* baddeleyite-type HfO₂, Nb substituting for Hf neighboring Y substituting for Hf, charge +1, spin 1/2, about C1 symmetry, nucleus: Nb with 7 O at 1.88 to 2.24 Å, part of the defect, 3.71 Å from the atom with the most spin: r2SCAN on HSE06 geometries (remark: not checked against measurements; the sign means little, as η is near 1) quadrupole coupling eQVzz/h of ⁹³Nb -66.1 MHz
* monoclinic ZrO2 [P21/c], Nb on Zr's site, charge -1, spin 1, about C1 symmetry, nucleus: Nb with 7 O at 2.11 to 2.28 Å, part of the defect and with the most spin: r2SCAN on HSE06 geometries (remark: not checked against measurements; the sign means little, as η is near 1) quadrupole coupling eQVzz/h of ⁹³Nb 39.3 MHz